{"compound": "trigonal Ca₃Cu₂Zn₂As₄", "space_group": "P3̄m1", "method": "r2SCAN+SOC", "remark": "The undoped crystal's own electrons and holes change the coefficient by 10 μV/K or more up to 10¹⁸ per cm³ at 300 K, up to 10¹⁹ at 600 K and up to 10²⁰ at 900 K, and the second set's often at heavier doping and lower temperature too. Those values hang on the gap, and on giving electrons and holes the same relaxation time. r2SCAN usually makes a gap too narrow. HSE06 gives these bands a gap of 0.61 eV", "undoped carriers of each sign (300 K) [per cm³]": 2.2e+17, "undoped carriers of each sign (600 K) [per cm³]": 5.2e+18, "undoped carriers of each sign (900 K) [per cm³]": 2.2e+19}
{"compound": "beta-MoB₂", "space_group": "R3̄m", "method": "r²SCAN", "percent change of axes for 1 percent of volume (a)": 0.37, "percent change of axes for 1 percent of volume (c)": 0.26}
{"compound": "orthorhombic SrSi₂B₂O₈", "space_group": "Pnma", "method": "r²SCAN", "mean on site force constant (Sr) [N/m]": 111, "mean on site force constant (Si) [N/m]": 779, "mean on site force constant (B) [N/m]": 485, "mean on site force constant (O) [N/m]": 391}
{"compound": "ZnZr(SO4)3", "space_group": "R3c", "system": "holes", "method": "HSE06+SOC", "remark": "The holes are so heavy that they may hop rather than move in bands, which the calculation assumes", "Seebeck coefficient at 300 K (doping 1e+18 per cm³) [μV/K]": 781, "Seebeck coefficient at 300 K (doping 1e+19 per cm³) [μV/K]": 583, "Seebeck coefficient at 300 K (doping 1e+20 per cm³) [μV/K]": 384, "Seebeck coefficient at 300 K (doping 1e+21 per cm³) [μV/K]": 185}
{"compound": "Pr3Si2S8Br", "space_group": "C2/c", "method": "HSE06", "electronic permittivity": 5.38, "refractive index": 2.32, "birefringence": 0.062, "reflectance below the gap": 0.158, "electronic polarisability [Å³ per formula unit]": 47.7}
{"compound": "ullmannite-type IrSbSe", "space_group": "P213", "system": "at 600 K", "method": "r²SCAN", "cubic forces at classical thermal displacements percent of harmonic": 17, "four phonon percent of heat carrying phonons scattering": 4, "tunnelling percent of conductivity": 1}
{"compound": "rhombohedral SrCaTe₂", "space_group": "R3̄m", "method": "r2SCAN+rVV10", "volume [Å³ per atom]": 34.4}
{"compound": "rhombohedral Cu₃TaSe₃S", "space_group": "R3m", "system": "p-type carriers", "method": "HSE06+SOC", "Seebeck coefficient at 300 K (doping 1e+18 per cm³) [μV/K]": 454, "Seebeck coefficient at 300 K (doping 1e+19 per cm³) [μV/K]": 264, "Seebeck coefficient at 300 K (doping 1e+20 per cm³) [μV/K]": 136, "Seebeck coefficient at 300 K (doping 1e+21 per cm³) [μV/K]": 65}
{"compound": "monoclinic Y₂ZnMnO₆", "space_group": "P2₁/c", "method": "r2SCAN+U", "rms displacement at 298 K (Y, a) [Å]": 0.069, "rms displacement at 298 K (Y, b) [Å]": 0.062, "rms displacement at 298 K (Y, c) [Å]": 0.070, "rms displacement at 298 K (Zn, a) [Å]": 0.074, "rms displacement at 298 K (Zn, b) [Å]": 0.074, "rms displacement at 298 K (Zn, c) [Å]": 0.069}
{"compound": "monoclinic SnI₂O₆F₂", "space_group": "P2₁", "method": "r2SCAN+rVV10 and r2SCAN", "elastic constant (C11) [GPa]": 99.9, "elastic constant (C12) [GPa]": 19.5, "elastic constant (C13) [GPa]": 31.1, "elastic constant (C22) [GPa]": 57.4, "elastic constant (C23) [GPa]": 22.8, "elastic constant (C33) [GPa]": 83.8}
{"compound": "hexagonal ScAuSi", "space_group": "P6̄m2", "system": "p-type carriers", "method": "r2SCAN+SOC", "remark": "The undoped crystal's own electrons and holes change the coefficient by 10 μV/K or more up to 10²⁰ per cm³ at 300 K, up to 10²⁰ at 600 K and up to 10²⁰ at 900 K, and the second set's often at heavier doping and lower temperature too. Those values, of which some even have their sign reversed, hang on the overlap, and on giving electrons and holes the same relaxation time. r2SCAN can close a real gap. HSE06 gives these bands no gap", "Seebeck coefficient at 600 K (doping 1e+18 per cm³) [μV/K]": 0, "Seebeck coefficient at 600 K (doping 1e+19 per cm³) [μV/K]": 1, "Seebeck coefficient at 600 K (doping 1e+20 per cm³) [μV/K]": 5, "Seebeck coefficient at 600 K (doping 1e+21 per cm³) [μV/K]": 14}
{"compound": "orthorhombic Sr₂LaNbN₄", "space_group": "Pmn2₁", "system": "evaluated at temperature T = 600 K", "method": "r²SCAN", "lattice thermal conductivity within one 100 nm grain (a) [W/(m K)]": 2.7, "lattice thermal conductivity within one 100 nm grain (b) [W/(m K)]": 1.8, "lattice thermal conductivity within one 100 nm grain (c) [W/(m K)]": 3.5}
{"compound": "monoclinic Zn₂MoO₄(SeO₃)", "space_group": "P2₁", "method": "r²SCAN", "percent change of axes for 1 percent of volume (a)": 0.05, "percent change of axes for 1 percent of volume (b)": 0.57, "percent change of axes for 1 percent of volume (c)": 0.41}
{"compound": "tetragonal Sc₅Se₄S", "space_group": "I4/m", "method": "r²SCAN", "nearest neighbours (Sc–S) [Å]": 2.49, "nearest neighbours (Sc–Se) [Å]": 2.71}
{"compound": "monoclinic Ca₂Ni₃O₈", "space_group": "C2/m", "system": "evaluated at temperature T = 600 K", "method": "r2SCAN+U", "lattice thermal conductivity [W/(m K)]": 9.1, "isotopically pure lattice thermal conductivity [W/(m K)]": 9.2, "lattice thermal conductivity in 100 nm grains [W/(m K)]": 6.5, "lattice thermal diffusivity [mm²/s]": 2.7, "isochoric heat capacity [MJ/(m³ K)]": 3.42, "heat capacity weighted anharmonic linewidth percent of frequency": 1.5}
{"compound": "κ-Ga2O3", "space_group": "Pna21", "system": "holes", "method": "HSE06+SOC", "remark": "The holes are so heavy that they may hop rather than move in bands, which the calculation assumes", "highest power factor over relaxation time (300 K) [×10¹⁰ W/(m K² s)]": 7.6, "highest power factor over relaxation time (600 K) [×10¹⁰ W/(m K² s)]": 8.4, "highest power factor over relaxation time (900 K) [×10¹⁰ W/(m K² s)]": 8.9}